First-principles data

formula; symmetry; case; functional; remark; result
TaSi2; P6222; interstitial P, under 1 bar each of PH3 and H2, if no compound forms; DFT-r2SCAN; not checked against measurements; "log10 of the phosphorus solubility (atoms per host atom) at 100 °C -54.7; log10 of the phosphorus solubility (atoms per host atom) at 400 °C -30.2; log10 of the phosphorus solubility (atoms per host atom) at 800 °C -18.8"
Ni-Al compound Ni2Al3; P-3m1, #164; P interstitial defect, P takes a site of Al and pushes that atom out, under 1 bar of P2, if no compound forms; PBEsol on rescaled r2SCAN geometries; not checked against measurements; log10 of the phosphorus solubility (atoms per host atom) at 800 °C -2.4
Ti2AlC (titanium aluminum carbide); P6_3/mmc, #194; P interstitial defect, under 1 bar of P2, if no compound forms; RPBE on rescaled r2SCAN geometries; "not checked against measurements; beyond the dilute limit, so only a formal value"; "log10 of the phosphorus solubility (atoms per host atom) at 100 °C 6.8; log10 of the phosphorus solubility (atoms per host atom) at 400 °C 1.6; log10 of the phosphorus solubility (atoms per host atom) at 800 °C -0.7"
IrO2; P42/mnm; interstitial P, under 1 bar each of PH3 and H2, if no compound forms; PBEsol on rescaled r2SCAN geometries; not checked against measurements; "log10 of the phosphorus solubility (atoms per host atom) at 100 °C -30.8; log10 of the phosphorus solubility (atoms per host atom) at 400 °C -17.0; log10 of the phosphorus solubility (atoms per host atom) at 800 °C -10.5"
Pd; Fm-3m, #225; bound vacancy–phosphorus pair, vacancies in equilibrium, under 1 bar each of PH3 and H2, if no compound forms; r2SCAN+rVV10 on rescaled r2SCAN geometries; "not checked against measurements; run without spin, though r2SCAN would give the crystal moments; beyond the dilute limit, so only a formal value"; "log10 of the phosphorus solubility (atoms per host atom) at 100 °C 19.0; log10 of the phosphorus solubility (atoms per host atom) at 400 °C 11.6; log10 of the phosphorus solubility (atoms per host atom) at 800 °C 8.3"